bare Cu(111), C atom (bonded to 3 H and N; one of 4 alike) of intact adsorbed SiH2(NMe2)2, coverage 1.14 per nm²
functional: r2SCAN on r2SCAN+rVV10 geometries
Bader charge of C (ground state): 0.37 e
range of the initial-state C 1s shifts over the like atoms (highest less lowest): 0.16 eV

α-cristobalite SiO2(101) with 4.9 single silanols per nm², C atom (in C10H26MoN3O; bonded to 3 H and N; one of 2 alike) of the adsorbed product of the step O-Mo(NtBu)2(NMe2)* + H2O → O-Mo(NtBu)(NHtBu)(NMe2)(OH)* (earlier: Mo(NtBu)2(NMe2)2 binds at O-H and loses NMe2 as HNMe2), coverage 0.61 per nm²
functional: r2SCAN on r2SCAN+rVV10 geometries
remark: the product may have lower forms
Bader charge of C (ground state): 0.32 e
Bader charge of C (with the core hole, counting its charge): -0.77 e
adsorbate's gain of Bader electrons with the core hole (which overstates the charge transfer): 0.10
range of the initial-state C 1s shifts over the like atoms (highest less lowest): 0.13 eV

monoclinic ZrO2, carbon–strontium complex (C_O–Sr_Zr), charge -2, on the O site with 4 Zr at 2.15 to 2.27 Å, atom: C with 1 O at 1.55 Å, 3 Zr at 2.09 to 2.33 Å and 1 Sr at 2.54 Å, part of the defect
functional: r2SCAN
Bader charge of C (ground state): -0.97 e

hydroxylated hexagonal La2O3(0001) with a surface OH concentration of 10.0 × 10¹⁴ cm⁻², C atom (in C7H11HfN; bonded to 3 H and N; one of 2 alike) of the adsorbed product of the step O-H* + O-Hf(C5H5)(NMe2)2* → (O)2Hf(C5H5)(NMe2)* + HNMe2 (earlier: HfCp(NMe2)3 binds at O-H and loses NMe2 as HNMe2), 0.83 nm⁻² coverage
functional: r2SCAN on r2SCAN+rVV10 geometries
remark: one of several forms of this termination; the surface is metastable, as it has a lower form; the product may have lower forms; a little less sure, as it converged slowly
Bader charge of C (with the core hole, counting its charge): -0.77 e
adsorbate's gain of Bader electrons with the core hole (which overstates the charge transfer): 0.15

bare α-Al2O3(0001), C atom (bonded to O and Co; C-O 1.14 Å, C-Co 1.78 Å; one of 3 alike) of intact adsorbed dicobalt hexacarbonyl tert-butylacetylene, coverage 0.73 per nm²
functional: r2SCAN on r2SCAN+rVV10 geometries
remark: a bond of the surface opens
Bader charge of C (ground state): 1.02 e

p(2×1)-O/W(110) (0.5 ML, threefold hollow), C atom (in C2H6N; bonded to 3 H and N; one of 2 alike) of the adsorbed product of the step Ti(NMe2)4 → Ti(NMe2)3* + NMe2*, 0.88 nm⁻² coverage
functional: r2SCAN on r2SCAN+rVV10 geometries
remark: the product may have lower forms
Bader charge of C (ground state): 0.32 e
Bader charge of C (with the core hole, counting its charge): -0.77 e
adsorbate's gain of Bader electrons with the core hole (which overstates the charge transfer): 0.47
range of the initial-state C 1s shifts over the like atoms (highest less lowest): 0.11 eV

Si0.5Ge0.5(100), with OH on each dimer's Si and H on its Ge, on alternate sides of the row, C atom (in C4H10Al; bonded to 2 H, C and Al; one of 2 alike) of reacted AlEt3 (split into C4H11AlO (with OH from the slab, with no bond to the surface) and C2H5 (on Si)), coverage 0.82 per nm²
functional: r2SCAN on r2SCAN+rVV10 geometries
remark: one random arrangement of the alloy; other products may be lower
Bader charge of C (ground state): -0.68 e
Bader charge of C (with the core hole, counting its charge): -1.34 e
adsorbate's gain of Bader electrons with the core hole (which overstates the charge transfer): 0.12
range of the initial-state C 1s shifts over the like atoms (highest less lowest): 0.06 eV

bare Ge(100), with buckled dimers (p(2×2)), C atom (in C8H13Pt; bonded to H, 2 C and Pt; one of 4 alike) of reacted Pt(MeCp)Me3 (split into C8H13Pt (on Ge) and CH3 (on Ge)), coverage 0.78 per nm²
functional: r2SCAN on r2SCAN+rVV10 geometries
remark: other products may be lower
Bader charge of C (ground state): -0.03 e
Bader charge of C (with the core hole, counting its charge): -1.22 e
adsorbate's gain of Bader electrons with the core hole (which overstates the charge transfer): 0.35
range of the initial-state C 1s shifts over the like atoms (highest less lowest): 0.25 eV

pristine Ir(111), C atom (in C3NiO3; bonded to O and Ni) of the adsorbed product of the step Ni(CO)4 → Ni(CO)3* + CO*, 0.98 nm⁻² coverage
functional: r2SCAN on r2SCAN+rVV10 geometries
remark: the product may have lower forms
Bader charge of C (ground state): 1.02 e
Bader charge of C (with the core hole, counting its charge): 0.40 e
adsorbate's gain of Bader electrons with the core hole (which overstates the charge transfer): 0.95

(2×1)-reconstructed Si(100) surface with one Si–NH2 and one Si–H per dimer, all Si–NH2 on the same side of the row, C atom (in C5H2F6O2; bonded to 3 F and C; one of 2 alike) of reacted hexafluoroacetylacetone (enol) (inserted into a surface Si-Si bond), 0.85 nm⁻² coverage
functional: r2SCAN on r2SCAN+rVV10 geometries
remark: other products may be lower
Bader charge of C (ground state): 1.84 e

bare TiN(100), C atom (bonded to H, 2 C and Co) of intact adsorbed CoCp(CO)2, coverage 0.86 per nm²
functional: r2SCAN on r2SCAN+rVV10 geometries
remark: partly dissociated, with a bond stretched by over 18%
Bader charge of C (ground state): -0.18 e
Bader charge of C (with the core hole, counting its charge): -1.25 e
adsorbate's gain of Bader electrons with the core hole (which overstates the charge transfer): 0.64

bare (010) surface of NiSi (space group Pnma, b < a and b < c), C atom (bonded to 3 H and C; one of 6 alike) of intact adsorbed SiH2(NHtBu)2, 0.44 nm⁻² coverage
functional: r2SCAN on r2SCAN+rVV10 geometries
remark: the thin slab distorts; the surface is metastable, as it has a lower form
Bader charge of C (ground state): 0.10 e
range of the initial-state C 1s shifts over the like atoms (highest less lowest): 0.63 eV